Calculated properties

formula, space group, system, theory, remark, result
Ni4B3, C2/c, "r2SCAN structure, axes b < a < c", DFT (r2SCAN), -, "ρ×λ figure of merit (constant mean free path, from the isotropic average of the conductivity tensor) 16.1 ×10⁻¹⁶ Ω m²"
Ta2N, P-31m, relaxed using the r2SCAN functional, hybrid DFT (HSE06), -, "ρ₀λ product along a (constant mean free path approximation) 25.6 ×10⁻¹⁶ Ω m²; product of bulk resistivity and electron mean free path for current along c, with constant mean free path 10.5 ×10⁻¹⁶ Ω m²; ρ×λ figure of merit (constant mean free path, from the isotropic average of the conductivity tensor) 17.3 ×10⁻¹⁶ Ω m²"
Sc2RuIn, P4/mmm, relaxed using the r2SCAN functional, DFT-PBEsol, -, "ρ₀λ product along a (constant mean free path approximation) 22.6 ×10⁻¹⁶ Ω m²; product of bulk resistivity and electron mean free path for current along c, with constant mean free path 12.1 ×10⁻¹⁶ Ω m²; ρ×λ figure of merit (constant mean free path, from the isotropic average of the conductivity tensor) 17.5 ×10⁻¹⁶ Ω m²"
Pd5CdSe, P4/mmm, r2SCAN structure, DFT-PBEsol, -, "ρ₀λ product along a (constant mean free path approximation) 26.6 ×10⁻¹⁶ Ω m²; product of bulk resistivity and electron mean free path for current along c, with constant mean free path 23.8 ×10⁻¹⁶ Ω m²; ρ×λ figure of merit (constant mean free path, from the isotropic average of the conductivity tensor) 25.6 ×10⁻¹⁶ Ω m²"
rocksalt TiC, -, -, DFT-PBEsol, not checked against measurements, ρ₀λ product (constant mean free path approximation) 23.4 ×10⁻¹⁶ Ω m²
BaZnSn, P63/mmc, relaxed using the r2SCAN functional, hybrid DFT (HSE06), -, "ρ₀λ product along a (constant mean free path approximation) 113 ×10⁻¹⁶ Ω m²; product of bulk resistivity and electron mean free path for current along c, with constant mean free path 274 ×10⁻¹⁶ Ω m²; ρ×λ figure of merit (constant mean free path, from the isotropic average of the conductivity tensor) 141 ×10⁻¹⁶ Ω m²"
Sc5Si3, P63/mcm, relaxed using the r2SCAN functional, LAK, -, "ρ₀λ product along a (constant mean free path approximation) 33.6 ×10⁻¹⁶ Ω m²; product of bulk resistivity and electron mean free path for current along c, with constant mean free path 29.9 ×10⁻¹⁶ Ω m²; ρ×λ figure of merit (constant mean free path, from the isotropic average of the conductivity tensor) 32.2 ×10⁻¹⁶ Ω m²"
YPt2In, P63/mmc, relaxed using the r2SCAN functional, LAK, -, "ρ₀λ product along a (constant mean free path approximation) 12.2 ×10⁻¹⁶ Ω m²; product of bulk resistivity and electron mean free path for current along c, with constant mean free path 17.1 ×10⁻¹⁶ Ω m²; ρ×λ figure of merit (constant mean free path, from the isotropic average of the conductivity tensor) 13.5 ×10⁻¹⁶ Ω m²"
LiPd, P-6m2, -, TASK, not checked against measurements, "ρ₀λ product along a (constant mean free path approximation) 9.32 ×10⁻¹⁶ Ω m²; product of bulk resistivity and electron mean free path for current along c, with constant mean free path 38.1 ×10⁻¹⁶ Ω m²; ρλ averaged over directions at constant λ 12.5 ×10⁻¹⁶ Ω m²"
C14 SrMg2, P63/mmc, r2SCAN structure, hybrid DFT (HSE06), -, "ρ₀λ product along a (constant mean free path approximation) 19.6 ×10⁻¹⁶ Ω m²; product of bulk resistivity and electron mean free path for current along c, with constant mean free path 21.7 ×10⁻¹⁶ Ω m²; ρ×λ figure of merit (constant mean free path, from the isotropic average of the conductivity tensor) 20.3 ×10⁻¹⁶ Ω m²"
Ti3O, P312, relaxed using the r2SCAN functional, DFT (r2SCAN), -, "ρ₀λ product along a (constant mean free path approximation) 44.3 ×10⁻¹⁶ Ω m²; product of bulk resistivity and electron mean free path for current along c, with constant mean free path 25.5 ×10⁻¹⁶ Ω m²; ρ×λ figure of merit (constant mean free path, from the isotropic average of the conductivity tensor) 35.5 ×10⁻¹⁶ Ω m²"
T2-V5SiB2, -, relaxed using the r2SCAN functional, hybrid DFT (HSE06), -, "ρ₀λ product along a (constant mean free path approximation) 18.3 ×10⁻¹⁶ Ω m²; product of bulk resistivity and electron mean free path for current along c, with constant mean free path 14.2 ×10⁻¹⁶ Ω m²; ρ×λ figure of merit (constant mean free path, from the isotropic average of the conductivity tensor) 16.7 ×10⁻¹⁶ Ω m²"
Cu3P, P63cm, r2SCAN structure, DFT (r2SCAN), -, "ρ₀λ product along a (constant mean free path approximation) 64.5 ×10⁻¹⁶ Ω m²; product of bulk resistivity and electron mean free path for current along c, with constant mean free path 74.8 ×10⁻¹⁶ Ω m²; ρ×λ figure of merit (constant mean free path, from the isotropic average of the conductivity tensor) 67.6 ×10⁻¹⁶ Ω m²"
BaOs2P2, I4/mmm, relaxed using the r2SCAN functional, DFT-PBEsol, -, "ρ₀λ product along a (constant mean free path approximation) 18.8 ×10⁻¹⁶ Ω m²; product of bulk resistivity and electron mean free path for current along c, with constant mean free path 41.0 ×10⁻¹⁶ Ω m²; ρ×λ figure of merit (constant mean free path, from the isotropic average of the conductivity tensor) 22.9 ×10⁻¹⁶ Ω m²"
Zr5Sn3S, P63/mcm, relaxed using the r2SCAN functional, r2SCAN + SOC, -, "ρ₀λ product along a (constant mean free path approximation) 45.4 ×10⁻¹⁶ Ω m²; product of bulk resistivity and electron mean free path for current along c, with constant mean free path 20.5 ×10⁻¹⁶ Ω m²; ρ×λ figure of merit (constant mean free path, from the isotropic average of the conductivity tensor) 32.3 ×10⁻¹⁶ Ω m²"
Li2RhGa, F-43m, -, RPBE, not checked against measurements, ρ₀λ product (constant mean free path approximation) 9.99 ×10⁻¹⁶ Ω m²
ZrCl, R-3m, relaxed using the r2SCAN functional, r2SCAN + SOC, "without dispersion, so weakly bound layers or chains may lie too far apart; the lattice has imaginary phonons at 295 K in one or more functionals", "ρ₀λ product along a (constant mean free path approximation) 72.4 ×10⁻¹⁶ Ω m²; product of bulk resistivity and electron mean free path for current along c, with constant mean free path 3830 ×10⁻¹⁶ Ω m²; ρ×λ figure of merit (constant mean free path, from the isotropic average of the conductivity tensor) 108 ×10⁻¹⁶ Ω m²"
ZrNiAl-type HfRuP, -, -, r2SCAN + SOC, not checked against measurements; the phonons aren't converged; the lattice has imaginary phonons at 295 K in one or more functionals, "ρ₀λ product along a (constant mean free path approximation) 34.2 ×10⁻¹⁶ Ω m²; product of bulk resistivity and electron mean free path for current along c, with constant mean free path 8.10 ×10⁻¹⁶ Ω m²; ρλ averaged over directions at constant λ 16.5 ×10⁻¹⁶ Ω m²"
Pt5AgSi, P4/mmm, -, DFT-PBEsol, not checked against measurements, "ρ₀λ product along a (constant mean free path approximation) 8.06 ×10⁻¹⁶ Ω m²; product of bulk resistivity and electron mean free path for current along c, with constant mean free path 8.19 ×10⁻¹⁶ Ω m²; ρλ averaged over directions at constant λ 8.11 ×10⁻¹⁶ Ω m²"
Zr2Ga3, Fdd2, r2SCAN-optimized geometry with lattice parameters c < a < b, hybrid DFT (HSE06), -, "ρ₀λ product along a (constant mean free path approximation) 23.2 ×10⁻¹⁶ Ω m²; ρ₀λ product along b (constant mean free path approximation) 27.4 ×10⁻¹⁶ Ω m²; product of bulk resistivity and electron mean free path for current along c, with constant mean free path 14.0 ×10⁻¹⁶ Ω m²; ρ×λ figure of merit (constant mean free path, from the isotropic average of the conductivity tensor) 19.8 ×10⁻¹⁶ Ω m²"
Pd5GaAs, P4/mmm, relaxed using the r2SCAN functional, LAK, -, "ρ₀λ product along a (constant mean free path approximation) 37.2 ×10⁻¹⁶ Ω m²; product of bulk resistivity and electron mean free path for current along c, with constant mean free path 29.8 ×10⁻¹⁶ Ω m²; ρ×λ figure of merit (constant mean free path, from the isotropic average of the conductivity tensor) 34.4 ×10⁻¹⁶ Ω m²"
ZrGa, I41/amd, relaxed using the r2SCAN functional, DFT-PBEsol, -, "ρ₀λ product along a (constant mean free path approximation) 15.2 ×10⁻¹⁶ Ω m²; product of bulk resistivity and electron mean free path for current along c, with constant mean free path 43.2 ×10⁻¹⁶ Ω m²; ρ×λ figure of merit (constant mean free path, from the isotropic average of the conductivity tensor) 19.3 ×10⁻¹⁶ Ω m²"
Ca7Tl3N2, Cmmm, r2SCAN-optimized geometry with lattice parameters c < a < b, r2SCAN + SOC, -, "ρ₀λ product along a (constant mean free path approximation) 30.4 ×10⁻¹⁶ Ω m²; ρ₀λ product along b (constant mean free path approximation) 86.4 ×10⁻¹⁶ Ω m²; product of bulk resistivity and electron mean free path for current along c, with constant mean free path 15.5 ×10⁻¹⁶ Ω m²; ρ×λ figure of merit (constant mean free path, from the isotropic average of the conductivity tensor) 27.5 ×10⁻¹⁶ Ω m²"
alpha-Ta5Si3, I4/mcm, r2SCAN structure, r2SCAN + SOC, -, "ρ₀λ product along a (constant mean free path approximation) 18.1 ×10⁻¹⁶ Ω m²; product of bulk resistivity and electron mean free path for current along c, with constant mean free path 18.8 ×10⁻¹⁶ Ω m²; ρ×λ figure of merit (constant mean free path, from the isotropic average of the conductivity tensor) 18.4 ×10⁻¹⁶ Ω m²"